r²SCAN+D3(BJ) gives a 2D sheet of monoclinic Mo2VS3Se3 (Cm) (2 layers thick) a cleavage energy of 0.49 J/m².
r²SCAN+D3(BJ) gives a 2D sheet of monoclinic Pt2S3Se (P2/m) (2 layers thick) a cleavage energy of 0.44 J/m².
rev-vdW-DF2 predicts that a 2D sheet of rhombohedral NbPo2H (R3m) (number of layers: 1) has a cleavage energy of 0.38 J/m².
r²SCAN+D3(BJ) predicts that a 2D sheet of monoclinic platinum tantalum sulfide (PtTa2S6) (C2/m) (number of layers: 1) has a cleavage energy of 0.44 J/m².
r²SCAN+D3(BJ) gives a sheet of RuS (P4/nmm) (1 layer) a cleavage energy of 0.49 J/m².
r²SCAN+rVV10 gives a 2D sheet of tetragonal thallium copper selenide (TlCuSe) (P4/nmm) (number of layers: 1) a cleavage energy of 0.44 J/m².
PET-OMAD-S+D3(BJ) (machine-learned potential) predicts that a sheet of Mg2Al2Se5 (P-3m1) (1 layer) has a cleavage energy of 0.43 J/m².
HSE06+D3 predicts that a 2D sheet of monoclinic HfZrSe3Te (C2/m) (2 layers thick) has a cleavage energy of 0.26 J/m².